HSE predicts that Ag3Li2O6Os [C2/m, no. 12] has a calculated bandgap of 1.05 eV.
HSE gives Li2CaZrSe4 [P2/m] a calculated bandgap of 1.33 eV.
HSE gives CaLi4O8Si2Sr [Pbcm, no. 57] a calculated bandgap of 6.74 eV.
HSE predicts that CrF4Na [P2_1/c, no. 14] has a calculated bandgap of 5.08 eV.
r²SCAN predicts that H3MnRb [P6_3/mmc, no. 194] has a calculated bandgap of 1.15 eV.
r²SCAN+U gives ScWO4 [Cmmm] a calculated bandgap of 1.80 eV.
HSE predicts that RbCeGaS4 [P21/m] has a calculated bandgap of 1.31 eV.
HSE predicts that Cr5RbS8 [C2/m, no. 12] has a calculated bandgap of 2.04 eV.